r2SCAN run on β-gallium sesquioxide in C2/m, no. 12, Nb substituting for Ga (Nb_Ga), 6-fold O-coordinated Ga site, mean distance 2.00 Å, total magnetic moment 0 μB for q = +2 and 1 μB for q = +1 (remark: from an extrapolated curve; such barriers missed their lab check, and real ones can be far lower) finished: classical capture barrier from the configuration-coordinate curves (electron capture at charge +2) = 0.02 eV, Marcus capture barrier (electron capture at charge +2) = 0.02 eV
HSE06 run on β-trisilicon tetranitride, vacancy on the N sublattice next to C substituting for N (V_N–C_N), at N sites with 3 Si neighbors (average 1.73 Å) and 3 Si neighbors (average 1.74 Å), spin moment 1 μB in the +1 charge state and 0 μB in the 0 charge state, with the +1 charge state in a metastable structure (remark: one charge is never the lowest (negative U); one vibration describes it poorly; from an extrapolated curve; such barriers missed their lab check, and real ones can be far lower) finished: classical capture barrier from the configuration-coordinate curves (hole capture at charge 0) = 0.00 eV
HISS run on c-diindium trioxide, Se substituting for O (Se_O), total spin moment of 0 μB in the +4 charge state and 1 μB in the +3 charge state (remark: it has rearranged away from the named sites; one charge is never the lowest (negative U); the host also self-traps holes; such barriers missed their lab check, and real ones can be far lower) finished: classical capture barrier from the configuration-coordinate curves (hole capture at charge +3) = 0.01 eV
HISS run on rutile (titanium(IV) oxide), Ga substituting for Ti (Ga_Ti), total spin moment of 2 μB in the +1 charge state and 1 μB in the 0 charge state (remark: depends on the cell's size; from an extrapolated curve; such barriers missed their lab check, and real ones can be far lower) finished: classical capture barrier from the configuration-coordinate curves (electron capture at charge +1) = 0.63 eV, Marcus capture barrier (electron capture at charge +1) = 0.53 eV
HISS run on alpha-quartz silicon(IV) oxide, Sn substituting for Si next to P substituting for Si (Sn_Si–P_Si), μ_tot(q = 0) = 1 μB, μ_tot(q = -1) = 0 μB, q = 0 in a metastable atomic configuration (remark: one vibration describes it poorly; such barriers missed their lab check, and real ones can be far lower) finished: classical capture barrier from the configuration-coordinate curves (electron capture at charge 0) = 0.53 eV, Marcus capture barrier (electron capture at charge 0) = 0.21 eV, Marcus capture barrier (hole capture at charge -1) = 2.16 eV
r2SCAN run on monoclinic zirconium(IV) oxide in P2₁/c, no. 14, C substituting for O (C_O), O sublattice position coordinated by 3 Zr atoms, mean separation 2.09 Å, total spin magnetization 1 μB (charge state +5), 0 μB (charge state +4), metastable state of the +4 defect (remark: it has rearranged away from the named sites; one charge is never the lowest (negative U); such barriers missed their lab check, and real ones can be far lower) finished: classical capture barrier from the configuration-coordinate curves (electron capture at charge +5) = 0.20 eV, Marcus capture barrier (electron capture at charge +5) = 0.09 eV
r2SCAN run on monoclinic HfO2 in P21/c, Ca on Hf's site next to interstitial H, net spin 1 μB at charge 0 and 0 μB at charge -1 (remark: one charge is never the lowest (negative U); such barriers missed their lab check, and real ones can be far lower) finished: classical capture barrier from the configuration-coordinate curves (electron capture at charge 0) = 1.55 eV
r2SCAN run on rutile tin(IV) oxide, Ca substituting for Sn (Ca_Sn), total spin moment of 1 μB in the -1 charge state and 0 μB in the -2 charge state (remark: from an extrapolated curve; such barriers missed their lab check, and real ones can be far lower) finished: classical capture barrier from the configuration-coordinate curves (hole capture at charge -2) = 0.02 eV
HSE06 run on ordered Hf₀.₅Zr₀.₅O₂ in Pc, no. 7, native O interstitial (Oᵢ), total spin moment of 1 μB in the -1 charge state and 0 μB in the -2 charge state (remark: one charge is never the lowest (negative U); such barriers missed their lab check, and real ones can be far lower) finished: classical capture barrier from the configuration-coordinate curves (electron capture at charge -1) = 0.54 eV, Marcus capture barrier (electron capture at charge -1) = 0.74 eV
HISS run on sapphire (aluminum(III) oxide), C substituting for O (C_O), total spin moment of 1 μB in the +1 charge state and 2 μB in the 0 charge state (remark: one charge is never the lowest (negative U); a lower electronic state was found; the carrier changes its orbital on the way; one vibration describes it poorly; from an extrapolated curve; such barriers missed their lab check, and real ones can be far lower) finished: classical capture barrier from the configuration-coordinate curves (electron capture at charge +1) = 0.01 eV
DD-r2SCAN run on wurtzite gallium mononitride, vacancy on the N sublattice next to Fe substituting for Ga (V_N–Fe_Ga), μ_tot(q = +3) = 5 μB, μ_tot(q = +2) = 4 μB, q = +3 in a metastable atomic configuration (remark: such barriers missed their lab check, and real ones can be far lower) finished: classical capture barrier from the configuration-coordinate curves (hole capture at charge +2) = 0.06 eV, Marcus capture barrier (hole capture at charge +2) = 0.06 eV
HSE06 run on wurtzite aluminium nitride in P6₃mc, no. 186, interstitial H atom next to Mg substituting for Al (Hᵢ–Mg_Al), μ_tot(q = 0) = 0 μB, μ_tot(q = -1) = 1 μB, q = -1 in a metastable atomic configuration (remark: one charge is never the lowest (negative U); one vibration describes it poorly; such barriers missed their lab check, and real ones can be far lower) finished: classical capture barrier from the configuration-coordinate curves (hole capture at charge -1) = 0.49 eV
DD-r2SCAN run on c-elemental silicon, interstitial C atom next to substitutional Bi (Cᵢ–Bi_Si), total spin moment of 1 μB in the 0 charge state and 0 μB in the -1 charge state (remark: such barriers missed their lab check, and real ones can be far lower) finished: classical capture barrier from the configuration-coordinate curves (electron capture at charge 0) = 0.23 eV, Marcus capture barrier (electron capture at charge 0) = 0.18 eV, Marcus capture barrier (hole capture at charge -1) = 1.29 eV
DD-r2SCAN run on 4H-carborundum in P6₃mc, no. 186, vacancy on the C sublattice next to O substituting for C (V_C–O_C), at the h site of C and the k site of C, spin moment 0 μB in charge state +2 and 1 μB in charge state +1 (remark: from an extrapolated curve; such barriers missed their lab check, and real ones can be far lower) finished: classical capture barrier from the configuration-coordinate curves (electron capture at charge +2) = 1.22 eV
DD-r2SCAN run on rutile GeO2 in P42/mnm, vacancy of O, net spin 1 μB at charge +1 and 0 μB at charge 0 (remark: one charge is never the lowest (negative U); from an extrapolated curve; such barriers missed their lab check, and real ones can be far lower) finished: classical capture barrier from the configuration-coordinate curves (electron capture at charge +1) = 0.06 eV
HISS run on ZrSiO4 in I41/amd, P on Si's site, net spin 0 μB at charge +1 and 1 μB at charge 0 (remark: one charge is never the lowest (negative U); the carrier changes its orbital on the way; from an extrapolated curve; such barriers missed their lab check, and real ones can be far lower) finished: classical capture barrier from the configuration-coordinate curves (electron capture at charge +1) = 0.00 eV
HSE06 run on germanium-I, substitutional Sn next to substitutional N (Sn_Ge–N_Ge), total spin moment of 0 μB in the +1 charge state and 1 μB in the 0 charge state (remark: from an extrapolated curve; such barriers missed their lab check, and real ones can be far lower) finished: classical capture barrier from the configuration-coordinate curves (electron capture at charge +1) = 1.78 eV
HISS run on zinc-blende gallium monoarsenide, vacancy on the Ga sublattice next to S substituting for As (V_Ga–S_As), total spin moment of 1 μB in the -1 charge state and 0 μB in the -2 charge state (remark: the carrier changes its orbital on the way; from an extrapolated curve; such barriers missed their lab check, and real ones can be far lower) finished: classical capture barrier from the configuration-coordinate curves (electron capture at charge -1) = 0.27 eV
r2SCAN run on wurtzite zinc monoxide, vacancy on the O sublattice next to Cu substituting for Zn (V_O–Cu_Zn), total spin moment of 1 μB in the 0 charge state and 0 μB in the -1 charge state (remark: one charge is never the lowest (negative U); such barriers missed their lab check, and real ones can be far lower) finished: classical capture barrier from the configuration-coordinate curves (electron capture at charge 0) = 0.02 eV, Marcus capture barrier (electron capture at charge 0) = 0.02 eV, Marcus capture barrier (hole capture at charge -1) = 0.01 eV